## initially bare monoclinic HfO2(-111), then modified (O replaced by 2 Br: 0.8 per nm²), recoil ejection of Br from the surface, kick along the outward normal to the Br atom, which has 2 Br-Hf bonds to the surface and lies 0.20 Å below the highest atom, 1.31 nm² cell at 0 K, one trajectory after a recoil of 5.881 eV
r²SCAN molecular dynamics results
remark: the fragment may still share charge with the slab where its flight was stopped
force pulling the Br back (at 129.37 fs): 0.48 eV/Å